r2SCAN run on ruthenium indium phosphide (Ru₆In₅P) (space group Immm, #71), same cell size and shape as Ru₆Al₅P finished: calculated VBM–CBM gap = 0.00 eV
PBE0 run on ZnHg4Se2Te3 (space group Cm) finished: calculated VBM–CBM gap = 0.52 eV
rMS-RPBEl run on intermetallic Mo₅W₄Al (space group P4/mmm, #123) finished: calculated VBM–CBM gap = 0.00 eV
HSE06 run on Ta₆CoC₃S₆ (space group C2/m, #12) finished: calculated VBM–CBM gap = 0.00 eV
HSE06 run on scandium manganese chloride (ScMnCl₅) (space group C2/c, #15) finished: calculated VBM–CBM gap = 4.56 eV
HSE06@PBE run on barium carbide (BaC₂) (space group C2/m, #12) finished: calculated VBM–CBM gap = 3.09 eV
LDA run on zirconium titanium tin sulfide (ZrTi₂SnS₈) (space group P2, #3) finished: calculated VBM–CBM gap = 0.00 eV
DD-RSH-CAM run on C2H10N2O5 (space group P21212), at 4 GPa finished: calculated VBM–CBM gap = 7.84 eV